[PBE] sodium cadmium antimonide (Na8CdSb3) (Cm, no. 8), near pair (remark: doubtful: it includes the strain energy of another functional's geometry): pair interaction energy E_int (negative values indicate attraction) = -0.401 eV
[PBE] GaGe8Si3 (P1, no. 1), near pair (remark: doubtful): pair interaction energy E_int (negative values indicate attraction) = -0.064 eV
[GFN1-xTB (tight binding)] Si7P (R-3m, no. 166), distant pair: pair interaction energy E_int (negative values indicate attraction) = 0.106 eV
[optB88-vdW] Si9C8N (R3m, no. 160), distant pair (remark: doubtful: it includes the strain energy of another functional's geometry): pair interaction energy E_int (negative values indicate attraction) = -0.054 eV
[PBEsol] Ga2B4GeP5 (P3m1, no. 156), distant pair (remark: doubtful): pair interaction energy E_int (negative values indicate attraction) = -0.203 eV
[PBEsol] Ge11AsSi4 (P3m1, no. 156), distant pair (remark: doubtful): pair interaction energy E_int (negative values indicate attraction) = 0.004 eV
[PET-OMat-S (machine-learned potential)] Hf4S5ClSe2 (P3m1), far pair (remark: doubtful: it includes the strain energy of another functional's geometry): pair interaction energy E_int (negative values indicate attraction) = 0.120 eV
[PET-OMAD-S (machine-learned potential)] Mo9B5P (Cmmm, no. 65), near pair: pair interaction energy E_int (negative values indicate attraction) = -0.045 eV
[rev-vdW-DF2] Sn2Re2AsS7 (P3m1, no. 156), near pair (remark: doubtful: it includes the strain energy of another functional's geometry): pair interaction energy E_int (negative values indicate attraction) = 0.220 eV
[CHGNet 0.3.0 (machine-learned potential)] Si9C8As (Cm), middle pair: pair interaction energy E_int (negative values indicate attraction) = -0.401 eV
[r²SCAN+D3(BJ)] Hf2Sn6PS15 (Cm, no. 8), distant pair (remark: doubtful: it includes the strain energy of another functional's geometry): pair interaction energy E_int (negative values indicate attraction) = 0.250 eV
[PBE+D3(BJ)] In2Ga6Te2SbSe5 (Cm), far pair: pair interaction energy E_int (negative values indicate attraction) = 0.465 eV
[rev-vdW-DF2] W9Ge6Si10Sb2 (Cm), close pair (remark: doubtful: it includes the strain energy of another functional's geometry): pair interaction energy E_int (negative values indicate attraction) = -0.235 eV
[MACE-MPA-0 (machine-learned potential)] Zn9Te8Cl (Cm, no. 8), middle one of the dopant pairs: pair interaction energy E_int (negative values indicate attraction) = 0.301 eV
[LDA] CoRu7Ge4Si4 (P1, no. 1), near pair (remark: doubtful: it includes the strain energy of another functional's geometry): pair interaction energy E_int (negative values indicate attraction) = -0.128 eV
[PW91] indium aluminum gallium nitride (In3Al5GaN9) (Cm, no. 8), near pair (remark: doubtful: it includes the strain energy of another functional's geometry): pair interaction energy E_int (negative values indicate attraction) = 0.006 eV
[PET-MAD-S 1.6 (machine-learned potential)] Li21Al2Ga12 intermetallic (R-3, no. 148), distant pair: pair interaction energy E_int (negative values indicate attraction) = -0.003 eV
[r2SCAN] Y2Sc4In2CN7 (Cm, no. 8), near pair: pair interaction energy E_int (negative values indicate attraction) = -0.495 eV
[AM05] Zn16Ga2Se3S6Te9 (P1, no. 1), middle one of the dopant pairs (remark: doubtful: it includes the strain energy of another functional's geometry): pair interaction energy E_int (negative values indicate attraction) = -0.283 eV
[r2SCAN] Li8I7Br (I4/mmm, no. 139), distant pair (remark: doubtful: it includes the strain energy of another functional's geometry): pair interaction energy E_int (negative values indicate attraction) = 0.014 eV
[PBE] Hg6S5I (P1, no. 1), near pair (remark: doubtful): pair interaction energy E_int (negative values indicate attraction) = -1.478 eV
[r²SCAN+D3(BJ)] Cd4Zn4SbSe5Te2 (P1, no. 1), near pair (remark: doubtful: it includes the strain energy of another functional's geometry): pair interaction energy E_int (negative values indicate attraction) = -1.135 eV
[rev-vdW-DF2] Al7SnSe6S2 (Cm, no. 8), distant pair (remark: doubtful: it includes the strain energy of another functional's geometry): pair interaction energy E_int (negative values indicate attraction) = -0.012 eV
[PBE] Na4Cu2Ti2S7Cl (Pmm2, no. 25), middle one of the dopant pairs (remark: doubtful: it includes the strain energy of another functional's geometry): pair interaction energy E_int (negative values indicate attraction) = 0.045 eV
[LDA] Sr8H8Br7Cl (C2/m, no. 12), middle one of the dopant pairs (remark: doubtful: it includes the strain energy of another functional's geometry): pair interaction energy E_int (negative values indicate attraction) = -0.016 eV
[PET-MAD-S 1.6 (machine-learned potential)] W9Ga2Si16 (P1), middle pair: pair interaction energy E_int (negative values indicate attraction) = -0.032 eV
[LDA] Y6Sc6In3Si2N13 (Cm, no. 8), near pair (remark: doubtful: it includes the strain energy of another functional's geometry): pair interaction energy E_int (negative values indicate attraction) = -3.338 eV
[vdW-DF] NiPt7 intermetallic (P4/mmm, no. 123), distant pair (remark: doubtful: it includes the strain energy of another functional's geometry): pair interaction energy E_int (negative values indicate attraction) = -0.226 eV
[PBEsol] In2Ga9GeAs12 (P3m1, no. 156), middle one of the dopant pairs: pair interaction energy E_int (negative values indicate attraction) = 0.120 eV
[PBE] ZrSn3AsTe7 (Cm, no. 8), near pair (remark: doubtful: it includes the strain energy of another functional's geometry): pair interaction energy E_int (negative values indicate attraction) = -1.768 eV
[r2SCAN] Y2TaNbO7N (P1, no. 1), distant pair (remark: doubtful: it includes the strain energy of another functional's geometry): pair interaction energy E_int (negative values indicate attraction) = -0.026 eV
[r²SCAN+D3(BJ)] Li8BC7 (C2/m, no. 12), distant pair (remark: doubtful: it includes the strain energy of another functional's geometry): pair interaction energy E_int (negative values indicate attraction) = -0.009 eV